{"compound": "ZnCu6Ge", "space_group": "No. 187", "method": "PET-OMAD-S (machine-learned potential)", "C44 [GPa]": 44.72}